Simulation summary

Task: estimate the r²SCAN result for Hf₂TiNi₄Ge₄ in Immm (uniaxial [010] strain of +0.8%).
Answer: mean atomic volume 14.5 Å3/atom